DFT-PBEsol run on α-cristobalite SiO2(101) with 4.9 single silanols per nm², band of the Si-O stretch of OH bonded to Si (2 modes per cell) at the reacting site after the step Ge-O-H* + Hf(NMe2)4 → Ge-O-Hf(NMe2)3* + HNMe2 (earlier: GeCl4 binds at O-H and loses Cl as HCl, then H2O replaces the grafted group's Cl with OH, releasing HCl (three times)), 1.6 nm² cell (remark: not checked against measurements; the product may have lower forms) finished: absolute IR intensity A per cell (E-field perpendicular to the surface) = 13 km/mol
r2SCAN+rVV10 on r2SCAN geometries run on monolayer of WSe2, one impact of a neutral 35 eV Ar atom, incident along the normal, on a line that passes 0.51 Å from Se at the top and 1.48 Å from W 1.7 Å below the top, slab at 0 K (remark: not checked against measurements; a longer run might end differently; one trajectory, not a mean) finished: post-impact energy of the relaxed slab and all species leaving it, kinetic energy excluded, with respect to the original slab and the isolated projectile = 5.59 eV
DFT-r2SCAN run on zinc-blende aluminum arsenide, O(As)-O(As) pair, charge +2, C2v symmetry, local vibrational mode: the 10th highest of 10 found about its light atoms, in a phonon gap (remark: its lab check passed, but had no case like this; further local modes may be missing) finished: harmonic isotopic frequency shift on replacing ¹⁶O with ¹⁸O at both O sites of the defect = -1.7 cm⁻¹
r2SCAN+rVV10 on rescaled r2SCAN geometries run on tetragonal TiAlN2 in I41/amd, I bound to the Al vacancy, I next to 6 N and 1 Ti, one Ti atom moved from its own site to a site of Al (remark: not checked against measurements; the small cell strains the interstitial, raising its energy; the lone vacancy reconstructs, with one Ti atom moved from its own site to a site of Al) finished: interstitial I–vacancy binding energy without zero-point correction (positive = attractive) = 4.23 eV, trapping energy of interstitial iodine at the vacancy (positive if trapping is favourable, including r2SCAN zero-point energy) = 4.23 eV
HSE06-D3(BJ) run on bare MgO(100), band of the C-H stretch of CH3 bonded to N (the highest in wavenumber of 3 such; 2 modes per cell) at the reacting site after the step SiMe3(NMe2) → SiMe3* + NMe2*, 1.4 nm² cell (remark: such values missed their lab check in r2SCAN+rVV10; the product may have lower forms) finished: harmonic band position averaged over modes with intensities as weights = 3068 cm⁻¹
PBEsol on HSE06 geometries run on 4H-SiC in P63mc, Al on Si's site next to Al on Si's site, 4H polytype, charge -1, spin 1/2, on the hexagonal site of Si and the hexagonal site of Si, about Cs symmetry, nucleus: Al with 4 C at 1.96 to 2.01 Å, part of the defect, 2.0 Å from the atom with the most spin, mean of 2 alike (remark: the isotropic part lacks core polarization) finished: isotropic hyperfine parameter a for ²⁷Al = -11.3 MHz, ²⁷Al dipolar hyperfine coupling b (A_∥ = a_iso + 2b) = 6.49 MHz
HSE06 ΔSCF on r2SCAN+rVV10 geometries run on Si(100)-(2×1), with one H on each dimer atom, O atom (in C5H7CuO2; bonded to C and Cu; one of 2 alike) of the adsorbed product of the step Si-H* + Cu(acac)2 → Si-Cu(acac)* + Hacac, coverage 0.85 per nm² (remark: not checked against measurements; the product may have lower forms) finished: O 1s chemical shift referenced to the oxygen atom bonded to 2 H in the free H2O molecule = -4.29 eV
optB88-vdW//rev-vdW-DF2 run on reaction SiH3N(CH3)2* → N(CH3)2* + SiH3* on Si-terminated tetragonal MoSi2(112) precovered with 2.4 (CH3)3CN per nm², surface cell area 1.65 nm² (remark: the same calculation in rev-vdW-DF2 missed its lab check on clean surfaces' barriers; DFT didn't follow the whole path) finished: E_TS − E_IS, with the adsorbed reactant as initial state = 1.32 eV, saddle-point energy with respect to the gaseous reactant = 0.80 eV
r2SCAN-D4/SMD//B3LYP-D4 run on reaction in which H2O2 oxidizes the Si-Si bond of the silicon model cluster Si(SiH3)(OH)2-SiH3 in water, microsolvated by 6 additional H2O, etchant at 1 M, multistep oxidative route, not the lowest identified (remark: this method missed its lab check) finished: Gibbs free energy of activation ΔG‡ at 25 °C for the greatest climb from the reactants or any previously reached minimum = 55.0 kJ mol⁻¹
optB88-vdW//rev-vdW-DF2 run on WOF3* → WOF2* + F* on O-precovered, Si-terminated tetragonal WSi2(112) (12.9 O/nm²), surface cell area 1.24 nm² (remark: the same calculation in rev-vdW-DF2 missed its lab check on clean surfaces' barriers; the surface itself rearranges; the layer rearranges into a higher form than its reference, and a lower one may exist; may include a further rebuilding of the surface; a reactant or product has no intact minimum; further bonds break past the saddle) finished: E_TS − E_IS, with the adsorbed reactant as initial state = 0.02 eV
rev-vdW-DF2//r2SCAN+rVV10 run on fluorinated (110)-oriented rutile SnO2 with a surface fluorine concentration of 9.3 atoms nm⁻², reaction Sn(OCH3)* + F* + CH3OH(g) → Sn(OCH3)2* + HF(g) at a top Sn atom (originally bonded to 5 O and 1 F), 1.29 nm² surface cell (remark: not checked against measurements; a state may be metastable; its electronic state is in doubt; sensitive to the slab's thickness) finished: reaction energy ΔE for taking up the ligand = 1.58 eV
HSE06 on r2SCAN geometries run on ZnO:Mo (P63mc, [Mo] = 2.6×10²¹ cm⁻³, 6.25% of Zn sites), neutral dopants in periodic images, cell of undoped host at r2SCAN, C_s, no SOC (remark: not checked against measurements; another form is close in energy, and other methods may prefer it; one dopant per cell can't show mixed charge states) finished: number of free electrons per dopant atom = 1
r2SCAN+rVV10 run on one rhodium atom adsorbed on a 1T-phase PtSe2 monolayer finished: adatom–Se bond length (shortest) at the lowest-barrier diffusion transition state = 2.36 Å, h_TS of the easiest hop (zero at the clean surface's outermost atom) = 1.33 Å, net Bader charge at the saddle point of the lowest-energy hopping path = 0.19 e, absolute Hirshfeld spin moment of the adatom at the saddle point of the easiest hop = 0.84 Bohr magnetons
DFT-r2SCAN run on ordered Hf0.5Zr0.5O2 in Pc, W(Hf)-N(O) pair, polar orthorhombic phase, Hf and Zr in alternate (001) planes, charge +3, at a 3-fold site of O, C1 symmetry, local vibrational mode: the 2nd highest of 2 (remark: the structure may be metastable in r2SCAN; may lie within the host's longitudinal optical band) finished: mode kinetic energy fraction on the defect N = 0.49, modal KE fraction (O neighbour, 1.46 Å from defect N) = 0.45
LAK on r2SCAN geometries run on amorphous In-Zn oxide (In:Zn = 1:2), O atom (bonded to 1 In and 3 Zn at 1.93 to 2.20 Å), defect-free, quenched sample 7 (remark: such values missed their lab check; a learned potential made the glass) finished: ¹⁷O quadrupole coupling C_Q (eQV_zz/h) = 1.07 MHz
RPBE on r2SCAN geometries run on MoP in P-6m2, Cr on Mo's site (remark: not checked against measurements) finished: heat of solution of chromium (references: bulk Cr and bulk Mo) = 0.56 eV